{"formula": "MgIn3", "sg": "Pm-3m", "case": "Cd substituting for Mg, 1 in 8", "xc": "PET-MAD-S 1.6 (machine-learned potential)", "substitution energy [eV]": 0.4}